Computed values

Li2SbO(BO3) [No. 9]
functional: DFT (r2SCAN)
magnetization M: 0.00 μ_B/atom

BaAcSb (barium actinium antimonide) [No. 139]
functional: r²SCAN+rVV10
magnetization M: 0.00 μ_B/atom